| Compound | Space group | Case | Method | Calculated electronic band gap [eV] |
|---|---|---|---|---|
| LiLa2CuO2S2 | P-4m2 | -1.6% biaxial strain in the (100) plane | HSE06 | 3.27 |
| Rh2 Sc2 Zn1 | Immm | - | optB88-vdW | 0.00 |
| Cu1 H2 K1 | C2/m | under uniaxial strain of +3% in the [001] direction | PBEsol | 1.17 |
| LaLu3O6 | R3 | - | HSE06 | 5.64 |